ZrC (Fm3̄m, cubic), Ir solute, chemical potentials bounded by the elemental phases or spontaneous vacancy formation, competing compounds not considered by PBEsol on r2SCAN geometries (remark: the same calculation in r2SCAN missed its lab check; this route is in doubt) -> equilibrium activation energy Q for diffusion via Zr vacancies in the Zr-rich limit, measured from its lowest-energy site 10.49 eV, activation energy for Zr-vacancy-mediated diffusion at equilibrium under C-rich conditions, referenced to the most stable site 9.53 eV
amorphous Ga-Zn oxide (Ga:Zn = 2:1), O atom (bonded to 2 Ga and 1 Zn; 3.68 Å from the defect) at interstitial H (charge -1; as H on metal; nearest metals Zn at 1.6 Å, Ga at 1.9 Å, Ga at 2.9 Å, Ga at 2.9 Å and Ga at 3.0 Å) by LAK on r2SCAN geometries (remark: such values missed their lab check; a learned potential made the glass; usually not the lowest form at this charge) -> oxygen-17 quadrupolar coupling C_Q 4.58 MHz
the reaction N(CH3)3* → CH3N(CH2)CH3* + H* on Al/Cu-terminated η2-CuAl(001) (axes b < c < a) by r2SCAN+rVV10//rev-vdW-DF2 (remark: not checked against measurements) -> reaction energy with each species adsorbed separately 0.05 eV
Mo(110) with no preadsorbed species, band of the symmetric Mo-N stretch of NH2 bonded to two Mo (2 modes per cell) at the reacting site after the step N2H4 → NH2* + NH2* (N2H4 dissociates at its N-N bond), in-plane cell area of 1.1 nm² by PBEsol (remark: such values missed their lab check in r2SCAN+rVV10; the product may have lower forms) -> intensity-weighted ⟨ν̃_harm⟩ 514 cm⁻¹